r2SCAN-D4//ωB97X-D3(BJ) gives the gas-phase dissociative ionization e⁻ + Si(CH2Ph)F3 → Si(CH2Ph)F2⁺ (rearranged) + F + 2 e⁻ (remark: not checked against measurements) a 0 K thermochemical limit for the reaction of 13.66 eV.
B2GP-PLYP-D3(BJ)//ωB97X-D3(BJ) predicts that dissociative electron capture by SiCl(NH2) in the gas phase giving SiCl + NH2⁻ (remark: not checked against measurements) has a 0 K thermochemical limit for the reaction of 3.81 eV.
PBE0-D3(BJ)//ωB97X-D3(BJ) gives the gas-phase ion-pair formation e⁻ + CuCp(SMe2) → Cu(SMe2)⁺ + Cp⁻ + e⁻ (remark: not checked against measurements) a 0 K thermochemical limit for the reaction of 7.20 eV.
B2GP-PLYP-D3(BJ)//ωB97X-D3(BJ) predicts that the gas-phase ion-pair process e⁻ + Rh(CO)(PF3) → Rh(CO)⁺ + PF3⁻ + e⁻ (remark: not checked against measurements) has a 0 K thermochemical limit for the reaction of 9.95 eV.
PBE0-D3(BJ)//ωB97X-D3(BJ) gives the gas-phase dissociative ionization e⁻ + HfCp(NMe2)2 → Hf(NMe2)2 + Cp⁺ + 2 e⁻ (remark: not checked against measurements) a 0 K thermochemical limit for the reaction of 12.49 eV.
B2GP-PLYP-D3(BJ)//ωB97X-D3(BJ) gives the gas-phase dissociative electron attachment e⁻ + Ru(allyl)Br(CO)3 → RuBr(CO)3⁻ + allyl (remark: not checked against measurements) a 0 K thermochemical limit for the reaction of -0.37 eV.
B2GP-PLYP-D3(BJ)//ωB97X-D3(BJ) gives the appearance of F⁺ from gaseous AsOF under electron impact (co-products: AsO + 2 e⁻) (remark: not checked against measurements) a 0 K thermochemical limit for the reaction of 22.14 eV.
ωB97M-V//ωB97X-D3(BJ) predicts that the gas-phase dissociative ionization e⁻ + Ni(CO)3(py) → Ni(CO)2(py) + CO⁺ + 2 e⁻ (py: pyridine) (remark: not checked against measurements) has a 0 K thermochemical limit for the reaction of 15.14 eV.
r2SCAN-D4//ωB97X-D3(BJ) gives the gas-phase ion-pair formation e⁻ + Zr(iPr)Cl3 → ZrCl3⁻ + iPr⁺ + e⁻ (remark: not checked against measurements; a ground state's spin is unsure) a 0 K thermochemical limit for the reaction of 8.63 eV.
CCSD(T)//ωB97X-D3(BJ) predicts that the gas-phase dissociative ionization e⁻ + AlH3(py) → AlH2(py) + H⁺ + 2 e⁻ (py: pyridine) (remark: not checked against measurements) has a 0 K thermochemical limit for the reaction of 17.02 eV.
B2GP-PLYP-D3(BJ)//ωB97X-D3(BJ) predicts that dissociative electron capture by gaseous NSi2H6 to form the SiH3N⁻ anion and neutral SiH3 (parent molecule: disilylaminyl radical) (remark: not checked against measurements) has a 0 K thermochemical limit for the reaction of 2.49 eV.
B2GP-PLYP-D3(BJ)//ωB97X-D3(BJ) predicts that the gas-phase dissociative electron attachment e⁻ + GaMe3(NH3) → GaMe3⁻ + NH3 (remark: not checked against measurements) has a 0 K thermochemical limit for the reaction of 0.87 eV.
B2GP-PLYP-D3(BJ)//ωB97X-D3(BJ) gives the gas-phase ion-pair formation e⁻ + SnMeCl → SnMe⁺ + Cl⁻ + e⁻ (remark: not checked against measurements) a 0 K thermochemical limit for the reaction of 7.19 eV.
B2GP-PLYP-D3(BJ)//ωB97X-D3(BJ) predicts that the gas-phase dissociative electron attachment e⁻ + RuO → Ru + O⁻ (remark: not checked against measurements; an atom's spin-orbit lowering may be too small) has a 0 K thermochemical limit for the reaction of 3.58 eV.
r2SCAN-D4//ωB97X-D3(BJ) gives electron-impact ion-pair formation from gas-phase CO(OH)2 giving H⁺ and HOCO2⁻ (parent molecule: carbonic acid) (remark: not checked against measurements) a 0 K thermochemical limit for the reaction of 14.59 eV.
ωB97M-V//ωB97X-D3(BJ) predicts that the gas-phase ion-pair formation e⁻ + ZnH(OtBu) → ZnH⁻ + OtBu⁺ (rearranged) + e⁻ (remark: not checked against measurements; unsure, as CCSD(T) disagrees) has a 0 K thermochemical limit for the reaction of 8.81 eV.
CCSD(T)//ωB97X-D3(BJ) predicts that the gas-phase dissociative ionization e⁻ + CoF4 → CoF3⁺ + F + 2 e⁻ (remark: not checked against measurements; some of this molecule's thresholds have a large triples correction; a ground state's spin is unsure) has a 0 K thermochemical limit for the reaction of 15.03 eV.
B2GP-PLYP-D3(BJ)//ωB97X-D3(BJ) predicts that the gas-phase dissociative ionization e⁻ + BCpCl2 → BCpCl⁺ + Cl + 2 e⁻ (remark: not checked against measurements) has a 0 K thermochemical limit for the reaction of 10.01 eV.
r2SCAN-D4//ωB97X-D3(BJ) predicts that the gas-phase dissociative ionization e⁻ + GaCl(OiPr) → GaCl⁺ + OiPr + 2 e⁻ (remark: not checked against measurements) has a 0 K thermochemical limit for the reaction of 11.45 eV.
PBE0-D3(BJ)//ωB97X-D3(BJ) predicts that the gas-phase ion-pair formation e⁻ + SiMe2Cl2 → SiMe2Cl⁺ + Cl⁻ + e⁻ (remark: not checked against measurements) has a 0 K thermochemical limit for the reaction of 8.06 eV.
PBE0-D3(BJ)//ωB97X-D3(BJ) predicts that the gas-phase dissociative electron attachment e⁻ + Me2NNH2 → (CH3)2NNH⁻ + H (parent molecule: 1,1-dimethylhydrazine) (remark: not checked against measurements) has a 0 K thermochemical limit for the reaction of 3.42 eV.
PBE0-D3(BJ)//ωB97X-D3(BJ) gives the gas-phase dissociative ionization e⁻ + SiF2(NiPr2) → SiF(NiPr2) + F⁺ + 2 e⁻ (remark: not checked against measurements) a 0 K thermochemical limit for the reaction of 21.94 eV.
B2GP-PLYP-D3(BJ)//ωB97X-D3(BJ) gives the gas-phase dissociative ionization e⁻ + BeMe2 → BeMe⁺ + CH3 + 2 e⁻ (remark: not checked against measurements) a 0 K thermochemical limit for the reaction of 11.73 eV.
PBE0-D3(BJ)//ωB97X-D3(BJ) predicts that the gas-phase ion-pair formation e⁻ + SnHMe → SnMe⁺ + H⁻ + e⁻ (remark: not checked against measurements) has a 0 K thermochemical limit for the reaction of 8.69 eV.
CCSD(T)//ωB97X-D3(BJ) predicts that the gas-phase dissociative electron attachment e⁻ + AsH2(SMe) → AsH(SMe) + H⁻ (remark: not checked against measurements) has a 0 K thermochemical limit for the reaction of 2.13 eV.
PBE0-D3(BJ)//ωB97X-D3(BJ) predicts that the gas-phase dissociative electron attachment e⁻ + 2-C4F8 → CF3CFCCF3⁻ + F (parent molecule: (E)-octafluoro-2-butene) (remark: not checked against measurements) has a 0 K thermochemical limit for the reaction of 1.85 eV.
r2SCAN-D4//ωB97X-D3(BJ) gives the gas-phase dissociative ionization e⁻ + SiMe(OMe)3 → SiMe(OMe)2⁺ + OCH3 + 2 e⁻ (remark: not checked against measurements) a 0 K thermochemical limit for the reaction of 10.95 eV.
ωB97M-V//ωB97X-D3(BJ) gives the gas-phase ion-pair formation e⁻ + HfEtCl3 → HfEtCl2⁺ (rearranged) + Cl⁻ + e⁻ (remark: not checked against measurements) a 0 K thermochemical limit for the reaction of 8.57 eV.
B2GP-PLYP-D3(BJ)//ωB97X-D3(BJ) gives the gas-phase dissociative ionization e⁻ + NiMe2 → NiMe + CH3⁺ + 2 e⁻ (remark: not checked against measurements; a ground state's spin is unsure; spin-contaminated) a 0 K thermochemical limit for the reaction of 11.89 eV.
B2GP-PLYP-D3(BJ)//ωB97X-D3(BJ) predicts that gas-phase dissociative attachment (e + Cu(CO) → CO + Cu⁻) (remark: not checked against measurements) has a 0 K thermochemical limit for the reaction of -0.61 eV.
r2SCAN-D4//ωB97X-D3(BJ) gives the gas-phase dissociative ionization e⁻ + GaCl3(OMe2) → GaCl2(OMe2)⁺ + Cl + 2 e⁻ (remark: not checked against measurements) a 0 K thermochemical limit for the reaction of 11.05 eV.
ωB97M-V//ωB97X-D3(BJ) gives the gas-phase dissociative electron attachment e⁻ + GeH2Et2 → GeHEt2⁻ + H (remark: not checked against measurements) a 0 K thermochemical limit for the reaction of 2.23 eV.